DFT results

Compound; Symmetry; System; Functional; IP [eV]
rhombohedral cadmium chloride; R3̄m; freestanding sheet, number of layers: 2; PBE0@PBE; 9.3